Q: What does PBE0-D3(BJ)//ωB97X-D3(BJ) give for gaseous SiH(vinyl) (name: hydrido(vinyl)silicon) (remark: not checked against measurements)?
A: The vertical IP is 8.50 eV, the adiabatic ionisation energy is 8.06 eV, the vertical electron affinity is 1.02 eV, the EA_adiab is 1.14 eV and the first VDE of the corresponding monoanion is 1.16 eV.

Q: What does CCSD(T)//ωB97X-D3(BJ) give for gaseous GaCl2(PH3) (name: dichloro(phosphine)gallium) (remark: not checked against measurements)?
A: The vertical IP is 7.97 eV, the adiabatic ionisation energy is 6.67 eV, the vertical electron affinity is 1.72 eV, the electron affinity (adiabatic, anion in loosely held pieces) is 2.77 eV and the vertical detachment energy of the anion (weakly bound fragments) is 3.73 eV.

Task: estimate the B2GP-PLYP-D3(BJ)//ωB97X-D3(BJ) result for gaseous pyrrole.
Answer: vertical IP 8.33 eV and adiabatic ionisation energy 8.11 eV

Task: estimate the PBE0-D3(BJ)//ωB97X-D3(BJ) result for gaseous GaMe2Br (name: bromodimethylgallium).
Answer: vertical IP 9.49 eV

Q: What does ωB97M-V//ωB97X-D3(BJ) give for gaseous PdCp(OH) (name: (cyclopentadienyl)(hydroxo)palladium) (remark: not checked against measurements; a ground state's spin is unsure)?
A: The vertical IP is 7.78 eV, the adiabatic ionisation energy is 7.45 eV, the vertical electron affinity is 1.38 eV and the EA_adiab is 1.90 eV.

Q: What does CCSD(T)//ωB97X-D3(BJ) give for gaseous PHMe (name: hydrido(methyl)phosphorus) (remark: not checked against measurements)?
A: The vertical IP is 8.84 eV, the adiabatic ionisation energy is 8.70 eV, the vertical electron affinity is 0.81 eV, the EA_adiab is 0.88 eV and the first VDE of the corresponding monoanion is 0.89 eV.

Task: estimate the r2SCAN-D4//ωB97X-D3(BJ) result for gaseous ZrCl2Br2 (name: dibromodichlorozirconium).
Answer: vertical IP 10.51 eV

Q: What does ωB97M-V//ωB97X-D3(BJ) give for gaseous GeHMe (name: hydrido(methyl)germanium) (remark: not checked against measurements)?
A: The vertical IP is 8.76 eV, the adiabatic ionisation energy is 8.35 eV, the vertical electron affinity is 0.63 eV, the EA_adiab is 0.70 eV and the first VDE of the corresponding monoanion is 0.73 eV.

Q: What does r2SCAN-D4//ωB97X-D3(BJ) give for gaseous InMe2(iPr) (name: isopropyldimethylindium) (remark: not checked against measurements)?
A: The vertical IP is 7.89 eV, the adiabatic ionisation energy is 6.94 eV, the EA_adiab is 0.46 eV and the first VDE of the corresponding monoanion is 1.09 eV.

Task: estimate the B2GP-PLYP-D3(BJ)//ωB97X-D3(BJ) result for gaseous CuCl(thf) (name: chloro(tetrahydrofuran)copper) (remark: not checked against measurements; the double hybrid and the other functionals disagree; an electronic state is unsure).
Answer: vertical IP 9.43 eV

Task: estimate the r2SCAN-D4//ωB97X-D3(BJ) result for gaseous (CH2SiCl2)2 (name: 1,1,3,3-tetrachloro-1,3-disilacyclobutane) (remark: this method's mean absolute error is over its lab check's limit).
Answer: vertical IP 9.69 eV and EA_adiab 0.76 eV

Task: estimate the r2SCAN-D4//ωB97X-D3(BJ) result for gaseous AsH2I (name: iodoarsine) (remark: this method's mean absolute error is over its lab check's limit).
Answer: vertical IP 9.14 eV